Simulation summary

We ran r²SCAN on Ta2NbC3 (Immm) and found that its logarithmic mean energy of the phonons that couple in r2SCAN is 21.7 meV, its London penetration depth without defects in r2SCAN is 36 nm, its coherence length without defects in r2SCAN is 57 nm, its spread of the superconducting gap over the Fermi surface in r2SCAN is 32 % and its product of λ and the phonons' mean square energy in r2SCAN is 1171 meV². We ran r²SCAN on CoPdAs (P-62m, No. 189) and found that its logarithmic mean energy of the phonons that couple in r2SCAN is 17.0 meV and its product of λ and the phonons' mean square energy in r2SCAN is 66 meV².